Computed values

r²SCAN gives trigonal VCaTeO₆ (P-31c) a mean Ca Bader volume of 12.5 Å^3, a mean V Bader volume of 6.9 Å^3, a mean Te Bader volume of 8.6 Å^3 and a mean O Bader volume of 14.4 Å^3. r²SCAN gives orthorhombic Zn₃Rb₂GeP₄ (C222) a mean Rb Bader volume of 27.5 Å^3, a mean Zn Bader volume of 13.7 Å^3, a mean Ge Bader volume of 15.3 Å^3 and a mean P Bader volume of 29.7 Å^3. r2SCAN+U gives NaFe(SeO3)2 (Pnma) a mean Na Bader volume of 9.4 Å^3, a mean Fe Bader volume of 7.6 Å^3, a mean Se Bader volume of 14.9 Å^3 and a mean O Bader volume of 14.5 Å^3. r²SCAN predicts that rhombohedral intermetallic Y₂Ru₃Al (R-3m) has a mean Y Bader volume of 14.8 Å^3, a mean Ru Bader volume of 22.9 Å^3 and a mean Al Bader volume of 9.8 Å^3.